DFT results

Within r²SCAN, Cu3 Ni1 Pt4 (P4/mmm, #123) (+3% strain applied along the [100] axis) is found to have a density of states within about 0.2 eV of the Fermi level of 0.633 states/eV per atom, a spin polarisation near the Fermi level of -31.38 %, a largest spin moment on one atom of 1.129 μB, an energy relative to the unstrained cell of 5.090 meV/atom and a uniaxial stress, positive in tension of 4.392 GPa.

Within r²SCAN, Cu5Zn2Ga (I4/mmm) (+1.2% uniaxial strain along [110]) is found to have a density of states within about 0.2 eV of the Fermi level of 0.264 states/eV per atom, an energy relative to the unstrained cell of 0.299 meV/atom and a uniaxial stress, positive in tension of -0.483 GPa.

Within LDA, Ga1 In1 La4 N2 (P-6m2, #187) is found to have a density of states within about 0.2 eV of the Fermi level of 1.068 states/eV per atom.

Co2 Fe1 Ru1 Y4 (Pm, #6) (biaxial ε∥ = +1.5%, (010) plane) was studied in HSE06 (remark: doubtful: the cell isn't fully relaxed), where its density of states within about 0.2 eV of the Fermi level equals 0.628 states/eV per atom, its spin polarisation near the Fermi level equals -12.20 %, its largest spin moment on one atom equals 3.058 μB, its energy relative to the unstrained cell equals -2.245 meV/atom and its mean in-plane stress, positive in tension equals 0.716 GPa.

Within optB88-vdW, Hf3 Y4 (I4/mmm, #139) (biaxial ε∥ = +2%, (001) plane) (remark: doubtful: the average over energy may be far from the value at the Fermi level itself, and can even change the other way) is found to have a density of states within about 0.2 eV of the Fermi level of 1.702 states/eV per atom.

Mg4 Pt2 Sr1 Y1 (Amm2, #38) (+2% axial strain along [100] at fixed cross-section) was studied in BEEF-vdW, where its density of states within about 0.2 eV of the Fermi level equals 0.580 states/eV per atom.

Within r2SCAN+rVV10, Cr1 Cs1 O2 (Fd-3m, #227) is found to have a density of states within about 0.2 eV of the Fermi level of 0.506 states/eV per atom, a spin polarisation near the Fermi level of 100 % and a largest spin moment on one atom of 2.466 μB.

η-AuSn4 (Ccce, #68) (input structure: Ccce (No. 68)) was studied in TM, where its density of states within about 0.2 eV of the Fermi level equals 0.440 states/eV per atom.

C5 Hf1 Ti4 (R-3m, #166) (-3% strain applied along the [11-20] axis) was studied in r²SCAN, where its density of states within about 0.2 eV of the Fermi level equals 0.129 states/eV per atom, its energy relative to the unstrained cell equals 14.88 meV/atom and its uniaxial stress, positive in tension equals -14.70 GPa.

Within WC, Fe2CoGe (F-43m) is found to have a density of states within about 0.2 eV of the Fermi level of 0.464 states/eV per atom, a mean Fermi velocity of 3.863 10⁵ m/s, a spin polarisation near the Fermi level of 33.21 % and a largest spin moment on one atom of 2.647 μB.

N2 Sc3 Sn2 Ti1 (P3m1, #156) was studied in r2SCAN+SOC, where its density of states within about 0.2 eV of the Fermi level equals 0.386 states/eV per atom.

Within PBEsol, La2 Ni4 Pd1 Si3 (P-4m2, #115) is found to have a density of states within about 0.2 eV of the Fermi level of 0.740 states/eV per atom.